DFT results

rev-vdW-DF2 run on Si(111), with one H on each top Si atom, band of the bend of SiH bonded to three Si (10 modes per cell) at the reacting site before the step Si-H* + SiMe3(NMe2) → Si-SiMe3* + HNMe2, 1.2 nm² cell finished: intensity-weighted ⟨ν̃_harm⟩ = 601 cm⁻¹
GGA-PBEsol run on alpha-cristobalite SiO₂ (101) surface carrying 4.9 × 10¹⁴ single silanols/cm², band of the torsion of OH bonded to Si (one mode per cell) at the reacting site before the step O-HfCl3* + N2H4 → O-HfCl2(NHNH2)* + HCl (earlier: HfCl4 binds at O-H and loses Cl as HCl), lateral cell size 1.6 nm² (remark: such values missed their lab check in r2SCAN+rVV10) finished: harmonic frequency = 529 cm⁻¹